{"compound": "ditin trioxide", "space_group": "C2/m", "system": "(001) biaxial strain, ε_∥ = +2%, ε_⊥ = 0", "method": "evGW0@r2SCAN", "computed electronic band gap [eV]": 2.69}
{"compound": "TiNbAl2", "space_group": "P4/mmm", "method": "PBEsol", "compression modulus [GPa]": 138}
{"compound": "monoclinic copper germanium sulphide", "method": "MACE-MPA-0 (machine-learned potential)", "lowest optical phonon frequency at Γ (imaginary shown as negative) [cm⁻¹]": 61.24}
{"compound": "BaSrZr2O6", "space_group": "R3", "method": "r2SCAN", "electron effective mass m* [m_e]": 0.53}
{"compound": "ZnAsS3", "space_group": "C2/m", "method": "r2SCAN+D3(BJ)", "V/N [Å³/atom]": 20.7}
{"compound": "RuRhPtAl3", "space_group": "Amm2", "system": "biaxially strained by +3% in the (001) plane", "method": "PET-OMAD-S (machine-learned potential)", "remark": "without LO-TO splitting", "highest-frequency Γ mode without LO–TO splitting [cm⁻¹]": 350}
{"compound": "LiLa2AuO2Te2", "space_group": "P-4m2", "system": "biaxially strained by +1.5% in the (001) plane", "method": "PBEsol", "V/N [Å³/atom]": 21.1}
{"compound": "Sn7GeAs8Se8", "space_group": "P2", "system": "at p = 4 GPa", "method": "rVV10", "lowest optical phonon frequency at Γ (imaginary shown as negative) [cm⁻¹]": 23.84}
{"compound": "BiSbOSe2", "space_group": "Cmc21", "method": "SevenNet-l3i5 (machine-learned potential)", "ΔH_f [eV per atom]": -0.56}
{"compound": "Hg8SeTe7", "space_group": "P-42m", "method": "PET-MAD-S 1.6 (machine-learned potential)", "remark": "without LO-TO splitting", "highest-frequency Γ mode without LO–TO splitting [cm⁻¹]": 149}
{"compound": "kesterite copper zinc tin selenide", "space_group": "I-4", "system": "biaxially strained by +1% in the (100) plane", "method": "vdW-DF3-opt1", "E_strain [meV per atom]": 0.871, "average in-plane normal stress (+ tensile, − compressive) [GPa]": 0.647}
{"compound": "NbRuNiCu", "space_group": "Pmmm", "method": "HSEsol", "N(E) within ~0.2 eV of E_F [states/eV per atom]": 0.164, "average Fermi velocity [10⁵ m/s]": 5.139}
{"compound": "TaPt3", "space_group": "P4/mmm", "method": "HSE06", "N(E) within ~0.2 eV of E_F [states/eV per atom]": 0.574, "average Fermi velocity [10⁵ m/s]": 6.884, "Voigt–Reuss–Hill shear modulus [GPa]": 94.50, "Hill-averaged Young's modulus [GPa]": 252.3, "elastic constant C11 [GPa]": 403.2, "elastic constant C12 [GPa]": 168.8}
{"compound": "CuIn2AsSe2", "space_group": "I-4m2", "system": "-3% biaxial strain in the (001) plane", "method": "MACE-MPA-0 (machine-learned potential)", "E_strain [meV per atom]": 7.740, "average in-plane normal stress (+ tensile, − compressive) [GPa]": -1.514}
{"compound": "B1 yttrium(III) nitride", "system": "strained +3.6% in shear between [001] and [110]", "method": "rVV10", "remark": "without LO-TO splitting", "highest-frequency Γ mode without LO–TO splitting [cm⁻¹]": 192}
{"compound": "KHBr2", "space_group": "P63/mmc", "method": "HSEsol", "computed electronic band gap [eV]": 5.62}
{"compound": "Ti3WAl2", "space_group": "P-3m1", "method": "EAM (force field)", "V/N [Å³/atom]": 17.7}
{"compound": "YCuNiGe2", "space_group": "I-4m2", "method": "r2SCAN", "c-axis resistivity scaling figure of merit (ρ_0λ) [10⁻¹⁶ Ω m²]": 8.636}
{"compound": "RbTlSe", "space_group": "R3m", "system": "at the lattice parameters of RbTlS", "method": "PBE0", "computed minimum direct band gap [eV]": 2.642}
{"compound": "MgZrIrIn", "space_group": "F-43m", "system": "-1.5% biaxial strain in the (001) plane", "method": "optB88-vdW", "V/N [Å³/atom]": 18.1}
{"compound": "BiAgSeS", "space_group": "P3m1", "method": "HSE06", "volumetric mass density [g/cm³]": 6.783, "mean nearest-neighbour (NN) spacing [Å]": 2.674, "a-axis length [Å]": 4.150, "cell parameter along the c axis [Å]": 21.07, "avg. NN distance at the Bi site (6 neighbors) [Å]": 2.893}
{"compound": "In5Ga3As8", "space_group": "R3m", "method": "PBEsol", "remark": "without LO-TO splitting", "highest-frequency Γ mode without LO–TO splitting [cm⁻¹]": 254}
{"compound": "Zr6PtSb2", "space_group": "P-62m", "method": "rev-vdW-DF2", "remark": "doubtful: it includes the strain energy of another functional's geometry", "ΔH_f [eV per atom]": -0.74}
{"compound": "ditungsten nitride", "space_group": "P6_3/mmc", "system": "biaxially strained by +1.5% in the (10-10) plane", "method": "HSE06", "computed electronic band gap [eV]": 0.00}
{"compound": "LaZnGa3", "space_group": "I4mm", "method": "AM05", "V/N [Å³/atom]": 19.4}
{"compound": "In5PSb4", "space_group": "I-4", "method": "LDA", "ΔH_f [eV per atom]": -0.11}
{"compound": "SnCd3SeTe3", "space_group": "R3m", "method": "PBEsol", "computed electronic band gap [eV]": 0.00}
{"compound": "GeSiC2", "space_group": "R3m", "system": "+0.5% uniaxial strain along [0001]", "method": "GFN1-xTB (tight binding)", "V/N [Å³/atom]": 12.2}
{"compound": "TiWCN", "space_group": "I41md", "method": "HSE06", "N(E) within ~0.2 eV of E_F [states/eV per atom]": 0.403}
{"compound": "MnCo2Sn3", "space_group": "Cmmm", "method": "PBEsol", "N(E) within ~0.2 eV of E_F [states/eV per atom]": 0.637, "spin polarization near the Fermi level [%]": -15.26, "largest local spin magnetic moment μ_spin [μ_B]": 2.590}
{"compound": "Ta3In", "space_group": "P4/mmm", "method": "RPA@r2SCAN", "ΔH_f [eV per atom]": 0.00}
{"compound": "Ba2HfTaO6", "space_group": "P4/mmm", "method": "MACE-MPA-0 (machine-learned potential)", "V/N [Å³/atom]": 14.5}